With hybrid DFT (HSE06), we obtain for ordered TaAs₀.₄P₀.₆ [#187] a computed VBM–CBM gap of 0.00 eV.
Calculations on Mo₂W₈NbTa [#2] with r2SCAN+SOC yield a computed VBM–CBM gap of 0.00 eV.
With TM, we obtain for CdSnCl6 [R-3] a computed VBM–CBM gap of 2.31 eV.
With DFT (LDA), we obtain for AlSc₅Sb₆ [#146] a computed VBM–CBM gap of 0.00 eV.
With HSEsol, we obtain for CrMo₂S₂Se₄ [#156] (-3% biaxial strain in the (0001) plane) (remark: not the ground state; doubtful) a computed VBM–CBM gap of 0.17 eV.
With hybrid DFT (HSE06), we obtain for CaNi2P2 [I4/mmm] a computed VBM–CBM gap of 0.00 eV.
With r2SCAN+SOC, we obtain for SrZn4Pd [P-6m2] a computed VBM–CBM gap of 0.00 eV.
Calculations on Ga₂AlP₂Sb [#8] (+2% biaxial strain in the (100) plane, other dimensions held) with TPSSh yield a computed VBM–CBM gap of 1.38 eV.